| Compound | Space group | Case | Functional | Remark | Result | experiment |
|---|---|---|---|---|---|---|
| trigonal Hf2TiSnC4 | P3m1 | - | SCAN+rVV10 | - | V/N 14.9 Å³ per atom | - |
| orthorhombic CrFe2Pd2 | Fmmm | - | GGA-PBEsol | doubtful | average distance between Fe and its 8 nearest neighbours 2.545 Å | - |
| K2CdSiTe4 | I-42m | +1.2% shear strain between [110] and [001] | HSE | - | theoretical direct band gap 1.871 eV | - |
| γ-InSe | - | - | GW (G0W0@r2SCAN) | - | theoretical energy gap 1.44 eV | band gap = 1.32 eV (rhombohedral, indirect) |